Calculations on Ni7Fe2 (#162) with PBEsol yield a calculated band-gap energy of 0.0 eV.
With r2SCAN+D3(BJ), we obtain for a (100)-oriented surface of Y2Ba2Ge2O (#139) (t_film = 7.0 Å) a calculated band-gap energy of 0.0 eV.
With PBEsol, we obtain for a (100)-oriented surface of HfGe2BiO8 (#119) (t_film = 3.4 Å) a calculated band-gap energy of 0.0 eV.
Calculations on a (010)-oriented surface of BiIn2IrO8 (#65) (t_film = 10.4 Å) with r2SCAN+rVV10 (remark: not the ground state; doubtful: the gap is so narrow that the bands may be crossed or inverted) yield a calculated band-gap energy of 0.1 eV.
Calculations on D019 WCo3 (P63/mmc) with optPBE-vdW yield a calculated band-gap energy of 0.0 eV.
Calculations on an ultrathin sheet of NiSe (#164) (4 layers thick) with PBEsol+DMFT yield a calculated band-gap energy of 0.0 eV.
With HSE06, we obtain for Ni3FeP2 (#15) a calculated band-gap energy of 0.0 eV.
Calculations on PdPtFe4 (#10) with r2SCAN yield a calculated band-gap energy of 0.0 eV.
Calculations on a (10-11)-oriented surface of Ni3Si4 (#166) (t_film = 9.3 Å) with BLYP yield a calculated band-gap energy of 0.0 eV.
Calculations on a (010)-oriented surface of KRbS (#62) (t_film = 9.9 Å) with N12-SX yield a calculated band-gap energy of 2.4 eV.
Calculations on GaSr2SbP (#11) with HSE06 yield a calculated band-gap energy of 0.0 eV.
Calculations on a (110)-oriented surface of ZnAu2Y3 (#123) (t_film = 12.6 Å) with HSEsol yield a calculated band-gap energy of 0.0 eV.
Calculations on a (010)-oriented surface of Sn3GeSi2 (#8) (slab thickness 8.5 Å, H-passivated) with HSE06 yield a calculated band-gap energy of 1.6 eV.
With vdW-DF, we obtain for a (001)-oriented surface of Zn4Ag (#139) (t_film = 9.6 Å) a calculated band-gap energy of 0.0 eV.
Calculations on RhKF6 (#148) with PBEsol+DMFT yield a calculated band-gap energy of 0.4 eV.
Calculations on the (11-20) surface of BaCuSb (P63/mmc) (9.1 Å film) with N12-SX yield a calculated band-gap energy of 1.2 eV.
With SCAN+rVV10, we obtain for Cu4Rh3 (#139) a calculated band-gap energy of 0.0 eV.
With PBEsol, we obtain for In5ZnRh2 (#84) a calculated band-gap energy of 0.0 eV.
With HSE06, we obtain for Pb2CaBr6 (#12) a calculated band-gap energy of 4.1 eV.
Calculations on a (11-20)-oriented surface of Hg3CdTe4 (#160) (t_film = 9.2 Å) with r2SCAN (remark: doubtful: the cells may differ in a second way, such as a distortion that only some of them made, so their differences needn't come from the stated change) yield a calculated band-gap energy of 1.1 eV.
With HSE06+D3(BJ), we obtain for an ultrathin sheet of V2BaF12 (#1) (2 layers thick) a calculated band-gap energy of 5.0 eV.
With r2SCAN, we obtain for La2BiSn3O6Br3 (Cm) a calculated band-gap energy of 2.4 eV.
With HSE06, we obtain for a (100)-oriented surface of InPt2Ti2 (#127) (t_film = 11.0 Å) a calculated band-gap energy of 0.0 eV.
With r2SCAN+SOC, we obtain for a (11-20)-oriented surface of GaInAs2 (#166) (t_film = 7.7 Å) a calculated band-gap energy of 0.0 eV. Experiment gives Ga0.5In0.5As (alloy, F-43m) a band gap of 0.72 eV (polycrystal, 300 K, direct, n = 5e16 to 2.5e18 cm-3, photoconductivity).
With PBEsol+DMFT, we obtain for MnSnAgTe3 (#11) a calculated band-gap energy of 0.0 eV.
With HSE06, we obtain for a (11-20)-oriented surface of LuCsTe2 (#194) (t_film = 8.8 Å) a calculated band-gap energy of 2.6 eV.
Calculations on Ta2Pd (P4/nmm) with HSE06 yield a calculated band-gap energy of 0.0 eV.
With HSE06, we obtain for a (001)-oriented film of Ti5O2 (approximately 8 Å thick, with Zr on the outermost Ti sites) a calculated band-gap energy of 0.0 eV.
With HSE06+D3, we obtain for Bi3SbS8 (#8) a calculated band-gap energy of 1.8 eV.
Calculations on Pb5SSe2Te2 (#44) with r2SCAN yield a calculated band-gap energy of 0.6 eV.
Calculations on KNa2GaH6 (Fm-3m) with evGW0@PBEsol yield a calculated band-gap energy of 3.4 eV.
Calculations on RhCo4Ga5 (P4/mmm) with PBEsol+DMFT yield a calculated band-gap energy of 0.0 eV.